Task: estimate the LAK on r2SCAN geometries result for an In atom (neighbours O at 2.07, 2.11, 2.12, 2.12 and 2.17 Å; nearest metal In at 3.17 Å; 1.98 Å from the defect) at an O vacancy (charge +2; the missing O was bonded to 4 In; nearest metals In at 2.0 Å, In at 2.5 Å, In at 2.9 Å, In at 3.0 Å and Zn at 3.2 Å) in amorphous ternary oxide containing indium and zinc in a mole ratio of 5 to 1 (remark: such values missed their lab check, which had only other elements; a learned potential made the glass; includes a lasting rearrangement of the glass).
Answer: quadrupole coupling constant C_Q of ¹¹⁵In 201 MHz and ηQ 0.46

Task: estimate the DFT (r2SCAN) result for an In atom (neighbours O at 2.11, 2.12, 2.17, 2.19, 2.21 and 2.25 Å; nearest metal In at 3.05 Å; 3.69 Å from the defect) at an O vacancy (charge +2; the missing O was bonded to 2 In and 2 Ga; nearest metals In at 1.8 Å, Ga at 2.1 Å, In at 2.2 Å, Ga at 2.6 Å and Ga at 3.4 Å) in amorphous ternary oxide containing indium and gallium in a mole ratio of 2 to 1 (remark: such values missed their lab check, which had only other elements; a learned potential made the glass; includes a lasting rearrangement of the glass).
Answer: quadrupole coupling constant C_Q of ¹¹⁵In 72 MHz and ηQ 0.88

Q: What does LAK on r2SCAN geometries give for an In atom (bonded to 6 O; 3.94 Å from the defect) at interstitial H (charge -1; as H on metal; nearest metals Zn at 1.6 Å, In at 2.3 Å, In at 2.6 Å, Zn at 3.7 Å and Ga at 3.7 Å) in amorphous In-Ga-Zn oxide (In:Ga:Zn = 3:1:1) (remark: such values missed their lab check, which had only other elements; a learned potential made the glass; usually not the lowest form at this charge; includes a lasting rearrangement of the glass)?
A: The quadrupole coupling constant C_Q of ¹¹⁵In is -110 MHz.

Task: estimate the r2SCAN with semicore states result for an In atom (bonded to 6 O at 2.12 to 2.33 Å) in amorphous In-Zn oxide (In:Zn = 2:1) (defect-free, quenched sample 5) (remark: such values missed their lab check, which had only other elements; a learned potential made the glass).
Answer: quadrupole coupling constant C_Q of ¹¹⁵In -167 MHz

Task: estimate the r2SCAN with semicore states result for an In atom (bonded to 6 O at 2.12 to 2.31 Å) (the lower in coupling of 2 such) in amorphous In2O3 (defect-free, quenched sample 6) (remark: such values missed their lab check, which had only other elements; a learned potential made the glass).
Answer: quadrupole coupling constant C_Q of ¹¹⁵In -180 MHz

Task: estimate the LAK on r2SCAN geometries result for an In atom (bonded to 5 O; to 6 O without the defect; 2.47 Å from the defect) at an O vacancy holding one H (charge +1; as H on metal; the missing O was bonded to 3 In and 1 Ga; nearest metals In at 2.1 Å, Ga at 2.2 Å, In at 2.2 Å, In at 2.5 Å and In at 3.4 Å) in amorphous ternary oxide containing indium and gallium in a mole ratio of 3 to 1 (remark: such values missed their lab check, which had only other elements; a learned potential made the glass).
Answer: quadrupole coupling constant C_Q of ¹¹⁵In -248 MHz

Task: estimate the HSE06 on r2SCAN geometries result for an In atom (bonded to 5 O and 1 H; to 6 O without the defect; 2.25 Å from the defect) at an O vacancy holding one H (charge +1; as H on metal; the missing O was bonded to 2 In and 2 Ga; nearest metals Ga at 1.9 Å, In at 2.1 Å, In at 2.3 Å, Ga at 2.5 Å and Ga at 3.7 Å) in amorphous ternary oxide containing indium and gallium in a mole ratio of 1 to 2 (remark: such values missed their lab check, which had only other elements; a learned potential made the glass; the structure isn't a minimum in HSE06).
Answer: quadrupole coupling constant C_Q of ¹¹⁵In -235 MHz

Task: estimate the LAK on r2SCAN geometries result for an In atom (bonded to 5 O at 2.08 to 2.15 Å) in In-Ga-Zn oxide (amorphous, 10:1:1 metal atomic ratio) (defect-free, quenched sample 5) (remark: such values missed their lab check, which had only other elements; a learned potential made the glass).
Answer: quadrupole coupling constant C_Q of ¹¹⁵In 156 MHz

Task: estimate the LAK on r2SCAN geometries result for an In atom (with a share of the trapped electrons; neighbours O at 2.16, 2.22, 2.22 and 2.29 Å; nearest metal Zn at 3.01 Å; 1.89 Å from the defect) at an O vacancy (charge 0; the missing O was bonded to 3 In and 1 Zn; nearest metals In at 1.9 Å, Zn at 1.9 Å, In at 2.1 Å, In at 3.2 Å and Zn at 3.5 Å) in In-Ga-Zn oxide (amorphous, 3:2:1 metal atomic ratio) (remark: such values missed their lab check, which had only other elements; a learned potential made the glass; it may ionize in a larger cell).
Answer: quadrupole coupling constant C_Q of ¹¹⁵In 95 MHz and ηQ 0.15

Task: estimate the LAK on r2SCAN geometries result for an In atom (bonded to 5 O; 3.99 Å from the defect) at an O vacancy (charge 0; the missing O was bonded to 4 In; nearest metals In at 1.9 Å, In at 2.2 Å, In at 2.3 Å, In at 2.7 Å and In at 3.9 Å) in amorphous In-Ga-Zn oxide (In:Ga:Zn = 4:1:1) (remark: such values missed their lab check, which had only other elements; a learned potential made the glass).
Answer: quadrupole coupling constant C_Q of ¹¹⁵In 245 MHz